TiO2 (rutile), (100) film, strain ratio ε/ε_coherent = 50% on MoO2, SG C2
functional: PBEsol
remark: not checked against measurements; its symmetry isn't settled
energy cost of straining the stress-free cell: 35.9 meV per formula unit
average in-plane stress (tensile positive): -4.3 GPa
strain applied to the film plane via the basal-plane lattice parameter (tension positive): 2.75 %
in-plane misfit strain from the c lattice constant (tensile positive): -2.82 %

TiO2 anatase, (101) epitaxial film at a biaxial misfit strain of 0%, I41/amd phase
functional: LDA
remark: not checked against measurements
energy cost of straining the stress-free cell: 0.0 meV per formula unit
average in-plane stress (tensile positive): 0.0 GPa

rutile TiO2 supercell (8 formula units) containing 1 oxygen vacancy and 2 Al substituting for Ti, coherent epitaxial (101) film on IrO2, most stable of the arrangements tested, P1 structure
functional: PBEsol
remark: not checked against measurements
energy cost of straining the stress-free cell: 3.7 meV per formula unit
average in-plane stress (tensile positive): -0.6 GPa
strain applied to the film plane via the basal-plane lattice parameter (tension positive): -1.66 %
in-plane misfit strain from the c lattice constant (tensile positive): 7.02 %

perovskite SrTiO3, (110) film at -2% biaxial strain, space group Imma
functional: LDA
remark: not checked against measurements
energy cost of straining the stress-free cell: 48.6 meV per formula unit
average in-plane stress (tensile positive): -7.4 GPa

rutile TiO2 supercell (16 formula units) containing 1 oxygen vacancy and 2 Al substituting for Ti, lowest arrangement found, (101) film strained 50% of the way to the lattice of SnO2, space group P1
functional: PBEsol
remark: not checked against measurements; the rutile cell can't hold a distortion that may lower it; for one orientation of the dopants
energy cost of straining the stress-free cell: 34.5 meV per formula unit
average in-plane stress (tensile positive): 6.7 GPa
strain applied to the film plane via the basal-plane lattice parameter (tension positive): 2.06 %
in-plane misfit strain from the c lattice constant (tensile positive): 4.75 %

perovskite SrTiO3:La,Al (1 La_Sr + 1 Al_Ti per 4 f.u.), most energetically favorable configuration examined, (001) film with +1% biaxial misfit strain, symmetry P1
functional: LDA
remark: not checked against measurements; for one orientation of the dopants
energy cost of straining the stress-free cell: 20.2 meV per formula unit
average in-plane stress (tensile positive): 3.8 GPa

Ruddlesden-Popper form of Sr3Zr2O7, (001) film at -2% biaxial strain, space group Cmc21
functional: PBEsol
remark: not checked against measurements
energy cost of straining the stress-free cell: 87.6 meV per formula unit
average in-plane stress (tensile positive): -3.9 GPa

perovskite SrTiO3 with 1 Hf for Ti in 4 formula units, (001) film at -3% biaxial strain, space group P4
functional: PBEsol
remark: not checked against measurements; for one orientation of the dopants
energy cost of straining the stress-free cell: 67.1 meV per formula unit
average in-plane stress (tensile positive): -7.6 GPa

rutile TiO2 supercell (8 formula units) containing 1 oxygen vacancy and 2 Ga substituting for Ti, most energetically favorable configuration examined, (001) film with -2% biaxial misfit strain, symmetry P1
functional: PBEsol
remark: not checked against measurements
energy cost of straining the stress-free cell: 23.6 meV per formula unit
average in-plane stress (tensile positive): -6.2 GPa

rutile TiO2 with 1 Zr for Ti in 8 formula units, (001) film at -2% biaxial strain, space group C2
functional: LDA
remark: not checked against measurements
energy cost of straining the stress-free cell: 29.2 meV per formula unit
average in-plane stress (tensile positive): -7.5 GPa

TiO2 (rutile), (100) film clamped to the lattice of IrO2, space group Pnn2
functional: r²SCAN+rVV10
remark: not checked against measurements
energy cost of straining the stress-free cell: 139.2 meV per formula unit
average in-plane stress (tensile positive): 7.5 GPa
strain applied to the film plane via the basal-plane lattice parameter (tension positive): -2.40 %
in-plane misfit strain from the c lattice constant (tensile positive): 7.12 %

SrZrO3 (perovskite), (001) epitaxial film at a biaxial misfit strain of -3%, P21/m phase
functional: r²SCAN+rVV10
remark: not checked against measurements
energy cost of straining the stress-free cell: 121.1 meV per formula unit
average in-plane stress (tensile positive): -9.3 GPa

rutile TiO2 supercell (8 formula units) containing 1 oxygen vacancy and 2 La substituting for Ti, most energetically favorable configuration examined, (110) film with -2% biaxial misfit strain, symmetry P1
functional: r²SCAN+rVV10
remark: not checked against measurements; the rutile cell is probably only metastable; the rutile cell is partly reconstructed; for one orientation of the dopants
energy cost of straining the stress-free cell: 17.9 meV per formula unit
average in-plane stress (tensile positive): -3.6 GPa

Be-alloyed rock-salt MgO containing 1 Be in place of Mg per 16 formula units, (001) epitaxial film at a biaxial misfit strain of 0%, R3m phase
functional: PBEsol
remark: not checked against measurements
energy cost of straining the stress-free cell: 0.0 meV per formula unit
average in-plane stress (tensile positive): 0.0 GPa

BaTiO3 (perovskite), (001) epitaxial film at a biaxial misfit strain of 0%, R3m phase
functional: PBEsol
remark: not checked against measurements
energy cost of straining the stress-free cell: 0.2 meV per formula unit
average in-plane stress (tensile positive): 0.0 GPa

perovskite (SrTiO3)_4 containing 3 substitutional Ba at Sr positions, lowest arrangement found, (110) film clamped to the lattice of SrRuO3, space group Pmm2
functional: r²SCAN+rVV10
remark: not checked against measurements; for one orientation of the dopants
energy cost of straining the stress-free cell: 33.5 meV per formula unit
average in-plane stress (tensile positive): -5.7 GPa
applied biaxial strain (positive for tension): -1.72 %

PbTiO3 (perovskite), (001) film at +3% biaxial strain, space group Amm2
functional: LDA
remark: not checked against measurements; functionals give different space groups
energy cost of straining the stress-free cell: 63.2 meV per formula unit
average in-plane stress (tensile positive): 4.3 GPa

anatase TiO2, (001) film strained 50% of the way to the lattice of SrRuO3, space group I41/amd
functional: r²SCAN+rVV10
remark: not checked against measurements
energy cost of straining the stress-free cell: 21.2 meV per formula unit
average in-plane stress (tensile positive): 5.6 GPa
applied biaxial strain (positive for tension): 1.79 %

perovskite SrHfO3, (111) film at +2% biaxial strain, space group P21/c
functional: PBEsol
remark: not checked against measurements
energy cost of straining the stress-free cell: 45.1 meV per formula unit
average in-plane stress (tensile positive): 5.5 GPa

rutile TiO2, (100) film strained 25% of the way to the lattice of SnO2, space group Pnn2
functional: PBEsol
remark: not checked against measurements
energy cost of straining the stress-free cell: 20.7 meV per formula unit
average in-plane stress (tensile positive): 5.0 GPa
strain applied to the film plane via the basal-plane lattice parameter (tension positive): 0.96 %
in-plane misfit strain from the c lattice constant (tensile positive): 2.32 %

(Al, F) co-doped rutile TiO2 with 1 Al replacing Ti and 1 F replacing O in 8 formula units, coherent epitaxial (101) film on MoO2, most stable of the arrangements tested, P1 structure
functional: r²SCAN+rVV10
remark: not checked against measurements; for one orientation of the dopants
energy cost of straining the stress-free cell: 113.9 meV per formula unit
average in-plane stress (tensile positive): 11.4 GPa
strain applied to the film plane via the basal-plane lattice parameter (tension positive): 6.07 %
in-plane misfit strain from the c lattice constant (tensile positive): -5.52 %

TiO2 (rutile), (100) film clamped to the lattice of RhO2, space group Pnn2
functional: LDA
remark: not checked against measurements
energy cost of straining the stress-free cell: 77.6 meV per formula unit
average in-plane stress (tensile positive): 5.8 GPa
strain applied to the film plane via the basal-plane lattice parameter (tension positive): -2.71 %
in-plane misfit strain from the c lattice constant (tensile positive): 4.85 %

TiO2 (rutile), (100) film clamped to the lattice of RuO2, space group Pnn2
functional: PBEsol
remark: not checked against measurements
energy cost of straining the stress-free cell: 76.0 meV per formula unit
average in-plane stress (tensile positive): 4.8 GPa
strain applied to the film plane via the basal-plane lattice parameter (tension positive): -2.77 %
in-plane misfit strain from the c lattice constant (tensile positive): 5.25 %

rutile TiO2 with 2 Al for Ti and 1 O vacancy in 16 formula units, lowest arrangement found, (101) film at +1% biaxial strain, space group P1
functional: PBEsol
remark: not checked against measurements; the rutile cell can't hold a distortion that may lower it; for one orientation of the dopants
energy cost of straining the stress-free cell: 5.9 meV per formula unit
average in-plane stress (tensile positive): 3.0 GPa